[optB88-vdW//rev-vdW-DF2] CO* → C* + O* on Ru(10-15) (remark: the same calculation in rev-vdW-DF2 missed its lab check): activation barrier from the adsorbed reactant = 0.90 eV, energy of the transition state relative to the gas-phase reactant = -1.13 eV
[optB88-vdW//rev-vdW-DF2] the reaction CH2C(O)CHC(C)O* → CH2C(O)CC(C)O* + H* on Mo(321) (remark: the same calculation in rev-vdW-DF2 missed its lab check): activation barrier from the adsorbed reactant = 1.28 eV